crystal & space group & case & method & mean nearest-neighbor separation [Å] & distance from sulfur to the closest atom in its first coordination shell [Å] & distance from S to its farthest first-shell neighbor [Å] \\
\hline
Cd5S2Se3 & C2/m & +4.5% shear strain between [100] and [010] & r²SCAN & 2.720 & 2.671 & 2.876 \\